TASK predicts that interstitial H near the a-SiO2/a-InGaZnO4 interface (0.3 Å into the amorphous SiO2 from interface 2, bonded to 1 O at charge +1, bonded to 1 In + 1 Zn at charge -1) (remark: one site in one model; a metastable level in HSE06; the H stays a proton, with its electrons on the stack's own atoms; a charge may be bound only by the small cell; the same calculation in HSE06 missed its lab check) has a Fermi level above the amorphous InGaZnO4 VBM at which charge states 0 and -1 have equal formation energy of 1.84 eV.
transition-state theory on r2SCAN+rVV10 gives the reaction Si-C + HF → Si-F + H-C of one molecule with one Si-C bond in a-SiCN:H with 39 at.% H (modeled as Si36N22C28H54) (at one 1.87 Å bond picked for a low transition state, with the attacked Si bonded to 4 C, and the leaving C to 1 H and 3 Si at angles of 85°, 104° and 123° to the bond) (remark: not checked against measurements; the glass is a bond-switching model; no tunnelling or back reaction) a log₁₀ A (pre-exponential factor A in s⁻¹, with zero-point correction, 900 °C) of 13.1.
CCSD(T)//PBE0-D3(BJ) predicts that the gas-phase reaction InMe3(NH2Me) → InMe3 + MeNH2 has a DH_298 (bond dissociation enthalpy) of 73.7 kJ mol⁻¹.
DD-PBE0 on r2SCAN geometries predicts that an extra La atom in H-free amorphous silicon oxycarbide with 9% C (charge 0, mean over cells' lowest sites) (remark: not checked against measurements; the glass is a bond-switching model) has an E_sol (ref. free La atom) of -4.36 eV.
HISS predicts that interstitial H near the interface of amorphous Al2O3 on amorphous InGa3Zn2O8 (0.9 Å into the amorphous InGa3Zn2O8 from interface 1, bonded to 1 O at charge +1, bonded to 1 Ga + 1 Zn at charge -1, Fermi level at the VBM of amorphous InGa3Zn2O8, against H2 molecules) (remark: one site in one model; its depth differs with its charge; not checked against measurements) has a formation energy for a defect charge of -1 of 4.55 eV.
DFT (r2SCAN) predicts that Cu_Ga point defect close to the interface of amorphous Al2O3 on amorphous InGaZnO4 (1.9 Å into the amorphous InGaZnO4 from interface 1) (remark: one site in one model; shallow levels aren't counted; includes a wider rearrangement of the stack; its depth differs with its charge) has a lowest-formation-energy charge state with the Fermi level at the valence band edge of amorphous InGaZnO4 of 2 e and a q at EF = E_CBM of amorphous InGaZnO4 of -1 e.
rev-vdW-DF2 predicts that splitting of W(CH3)6* into co-products W(CH3)5* and CH3* on the (110) face of tungsten has a breaking W-C bond distance at the TS of 2.31 Å, a transition-state imaginary-mode wavenumber with immobile slab atoms, sign dropped of 56 cm^-1, a Bader charge on the adsorbate in the transition state (net) of -0.19 e and a ΔE_ZPE‡ for the forward reaction of -0.02 eV.
DFT-PBEsol gives BaTaSe3 (barium tantalum selenide) (P6_3/mmc) (r2SCAN structure) (remark: without dispersion, so weakly bound layers or chains may lie too far apart) a G/A (ballistic) across (0001) of 0.221 ×10¹⁵ S/m², a G/A (ballistic) across (10-10) of 0.139 ×10¹⁵ S/m², a G/A (ballistic) across (11-20) of 0.143 ×10¹⁵ S/m² and a G/A (ballistic) across (10-11) of 0.197 ×10¹⁵ S/m².